Calculated properties

At the PBEsol on HSE06 geometries level, substitutional Ag on the Ga site in wurtzite gallium nitride (charge +1, spin 3/2, about C3v symmetry, nucleus: Ga with 4 N at 1.94 to 1.95 Å, 5.52 Å from the atom with the most spin, mean of 3 alike) (remark: the isotropic part lacks core polarization) shows a Fermi contact term for ⁶⁹Ga of -4.02 MHz and a ⁶⁹Ga anisotropic hyperfine parameter b (A∥ = a + 2b) of 0.18 MHz.
At the r2SCAN on HSE06 geometries level, a complex of substitutional Al on the Ga site and substitutional Li on the Ga site in monoclinic gallium oxide (charge -1, spin 1/2, on the Ga site with 4 O at a mean 1.84 Å and the Ga site with 6 O at a mean 2.00 Å, about C1 symmetry, nucleus: Ga with 6 O at 1.93 to 2.09 Å, 2.01 Å from the atom with the most spin) (remark: the isotropic part lacks core polarization; in a test radical the isotropic part was over 25% off the all-electron value) shows a Fermi contact term for ⁶⁹Ga of -68.2 MHz and a ⁶⁹Ga anisotropic hyperfine parameter b (A∥ = a + 2b) of -1.11 MHz.